Computed values

compound & system & method & remark & result \\
\hline
vanadium and nitrogen co-doped monoclinic HfO$_2$ (P21/c) with cation-site and anion-site dopant fractions of 12.5% and 6.25% respectively & no applied stress, one SQS realization with cell contents Hf$_{28}$V$_4$O$_{60}$N$_4$ & PBEsol & not checked against measurements & energy relative to the polar Pca21 phase -46.1 meV per formula unit \\
clean W(110) & reaction Ru(tmm)(CO)3 → C7H5O3Ru* + H* (by C-H scission; Ru(tmm)(CO)3 = tricarbonyl(trimethylenemethane)ruthenium) at a full inhibitor layer of pyridine (bound by pyridine → C5H4N* + ½ H2; 4.7 per nm²), in-plane cell area 1.48 nm² & rev-vdW-DF2//r2SCAN+rVV10 & not checked against measurements; the inhibitors move aside, over an unknown barrier & reaction energy (from the separated reactants to the adsorbed products) 1.42 eV \\
adsorbed PF$_2$ on Si-terminated Mo$_5$Si$_3$(110) & - & optB88-vdW//rev-vdW-DF2 & the same calculation in rev-vdW-DF2 missed its lab check & formation energy (against HF(g), PH3(g) and H2(g)) -2.60 eV \\
the reaction H2O* + O* → 2 OH* on Co(0001) & - & rev-vdW-DF2 & - & O-H distance in the transition state (breaking bond) 1.42 Å; H-O distance in the transition state (forming bond) 1.09 Å; magnitude of the transition state's imaginary frequency (rigid slab) 370 cm-1; net Bader charge on the adsorbate in the transition state -1.06 e; zero-point correction to the forward barrier -0.10 eV \\